Simulation summary

According to r2SCAN meta-GGA, La4NiPd3Zn2 (Cm) has a volume of 22.3 Å³/atom.

At the GGA-PBEsol level, neutral tungsten on the manganese site in Mn4 Nb1 W1 (F-43m) (24-atom cell, chemical potentials of the pure elements) shows a defect formation energy of 1.04 eV.